Calculated properties

the H₃PO₄-induced splitting of the Si–N bond in a water-solvated silicon nitride cluster (SiF₃-N(SiH₃)₂) (explicit solvation by 6 further H2O, 1 mol dm⁻³ etchant, by an associative mechanism) was studied in ωB97M-V/C-PCM//B3LYP-D4 (remark: this method missed its lab check; the change with temperature is unreliable; ωB97M-V's Si-N barriers are far below those from measured etch rates), where its log10 of the Eyring rate constant per bond (s⁻¹) at 80 °C and 1 M etchant equals 3.7 and its log10 of the Eyring rate constant per bond (s⁻¹) at 160 °C and 1 M etchant equals 3.4.
Within PBEsol, the band of the antisymmetric C-H stretch of CH3 bonded to Si (6 modes per cell) at the reacting site after the step SiMe3(NMe2) → SiMe3* + NMe2* on clean (100) face of germanium with p(2×2)-ordered buckled dimers (cell covering 1.3 square nanometres) (remark: the product may have lower forms) is found to have an avg. bond length (stretching bonds) of 1.104 Å.
Within r2SCAN, AlSb (F-43m) (in tension along [100], other stresses relaxed) is found to have a small-strain Young's modulus of 60 GPa.
SiH₃Cl(ads) → SiH₂Cl(ads) + H(ads) on CoSi₂(111) (Si termination, Co precoverage 5.4 nm⁻²) (1.12 nm² of surface per periodic cell) was studied in optB88-vdW//rev-vdW-DF2 (remark: not checked against measurements; an adsorbed state may be short-lived; it may split as it lands), where its ΔE_rxn (species adsorbed separately) equals -0.17 eV.
The band of the bend of GeH bonded to Ge and two Si (2 modes per cell) at the reacting site before the step Si-H* + Hf(NEtMe)4 → Si-Hf(NEtMe)3* + HNEtMe on Si₀.₅Ge₀.₅(100)-(2×1):H (one H bonded to each dimer atom) (cell covering 1.2 square nanometres) was studied in r²SCAN+rVV10 (remark: not checked against measurements; one random arrangement of the alloy), where its IR intensity per cell with the field normal to the surface equals 0.3 km/mol.
an extra Rh atom in amorphous SiOₓ with x = 1.75 (q = -1, EF = Eg/2 above the VBM, average of the lowest-energy sites of all cells) was studied in HSE06 on r²SCAN geometries (remark: not checked against measurements; the glass is a bond-switching model), where its formation energy with μ_Rh set to the energy of an isolated Rh atom equals -1.85 eV.
Within PBEsol, Cu substituting for Zr at an ⟨a⟩-type edge dislocation on the prismatic plane in zirconium (Zr) (P6₃/mmc) (b = 1/3⟨11-20⟩, ξ ∥ [0001], gliding on (1-100), periodic images of the defect 10.2 Å apart along the line) (remark: the same calculation in r2SCAN missed its lab check in other metals) is found to have a dislocation binding energy Eb (Eb > 0 means attraction) of 0.83 eV.
Within HSE06 on r²SCAN geometries, an O atom (bonded to 3 Ga; 3.26 Å from the defect) at interstitial H (charge -1; as H on metal; nearest metals Zn at 1.6 Å, Ga at 1.9 Å, Ga at 3.0 Å, Ga at 3.1 Å and Ga at 3.2 Å) in amorphous In-Ga-Zn oxide (In:Ga:Zn = 1:2:1) (remark: such values missed their lab check; a learned potential made the glass; usually not the lowest form at this charge) is found to have an electric quadrupole coupling constant C_Q of the O-17 nucleus of 5.08 MHz.